Computed values

Crystal & Symmetry & System & Functional & DOS within ~0.2 eV of E$_{F}$ [states/eV per atom] \\
\hline
orthorhombic Pd$_{3}$S & Cmcm & -1% (010) biaxial strain & r2SCAN-L & 0.370 \\